Computed values

Compound & Symmetry & System & Method & Result \\
\hline
TiIr$_{2}$ intermetallic & No. 65 & (100) face, 7.7 Å thick film & r2SCAN & DOS near E$_{F}$ (about ±0.2 eV) 0.828 states/eV per atom \\
titanium germanide (Ti$_{2}$Ge) & No. 189 & (10$\bar{1}$0) face, 6.0 Å thick film & LDA & calculated E$_{g}$ 0.00 eV \\
Ti3TaNb & C2/m & (110) surface, 9.6 Å film & r2SCAN & work function Φ 3.66 eV \\
ordered Hg$_{0.5}$Cd$_{0.5}$S$_{0.5}$Te$_{0.5}$ & No. 160 & neutral $\mathrm{Va_{Te}}$ defect, 28-atom simulation cell & mBJ & calculated largest E$_{g}$ near the Fermi energy 1.623 eV; calculated HOMO-LUMO energy gap ΔE$_{HL}$ 1.623 eV \\